Computed values

| Compound | Case | Functional | Remark | Bond length d(O-C) [angstrom] | Bond length d(O-Hf) [angstrom] | Height along the surface normal, measured from the adsorbate-free slab's topmost heavy atom [angstrom] |
|---|---|---|---|---|---|---|
| hydroxylated α-cristobalite SiO2(101) (single silanols, 4.9 OH/nm²) | O atom (in C2H3Cl2HfO2; bonded to C and Hf; one of 2 alike) of the adsorbed product of the step O-HfCl3* + AcOH → O-HfCl2(OAc)* + HCl (earlier: HfCl4 binds at O-H and loses Cl as HCl), adsorption density 0.61 nm⁻² | r2SCAN+rVV10 | the product may have lower forms | 1.26 | 2.25 | 2.6 |